Simulation summary

Within rev-vdW-DF2, the surface step IrF* + H* → Ir* + HF* on the Ir(111) surface (remark: the saddle is only one stage's, and another may be higher; DFT didn't follow the whole path) is found to have a Ir-F distance in the transition state (breaking bond) of 2.13 Å, a F-H distance in the transition state (forming bond) of 1.26 Å, a magnitude of the transition state's imaginary frequency (rigid slab) of 1027 cm-1, a net Bader charge on the adsorbate in the transition state of -0.02 e and a zero-point correction to the forward barrier of -0.08 eV.